| crystal | symmetry | case | method | density of states within about 0.2 eV of the Fermi level [states/eV per atom] |
|---|---|---|---|---|
| Sr$_{4}$Ga$_{2}$Ge$_{2}$BiAs | #6 | on the lattice of Sr4Al2Ge2BiAs | mBEEF | 0.260 |
| Hf$_{2}$Ta$_{3}$Bi$_{4}$ | #8 | - | WC | 0.626 |